DD-PBE0 on HSE06 geometries gives a pair made of chlorine on the oxygen site and strontium on the zirconium site in monoclinic ZrO$_2$ (charge -2, spin 1/2, on the O site with 3 Zr at a mean 2.09 Å, about C1 symmetry, nucleus: Cl with 2 Zr at 2.45 to 2.49 Å, 2 O at 2.60 to 2.68 Å and 1 Sr at 2.74 Å, part of the defect, 2.49 Å from the atom with the most spin) (remark: the isotropic part lacks core polarization) an a$_{iso}$(³⁵Cl) of -2.09 MHz and an axial part b of the chlorine-35 hyperfine interaction (where A∥ = a + 2b) of 0.40 MHz.